First-principles data

RhCuAl2 (P4/mmm, tetragonal) by PBEsol → Debye temperature ΘD from the average sound velocity 456.7 K
Cs3LiF4 (Pm-3m) by PET-OMAD-S (machine-learned potential) → Debye temperature ΘD from the average sound velocity 200.7 K
wurtzite InN, +3% (0001) biaxial strain by PBEsol → Debye temperature ΘD from the average sound velocity 373.8 K [measured: unstrained InN (wurtzite, P63mc): Debye temperature = 660 K (calorimetric, calorimetry)]
YGaN2 (P-4m2, tetragonal) by PBEsol → Debye temperature ΘD from the average sound velocity 340.6 K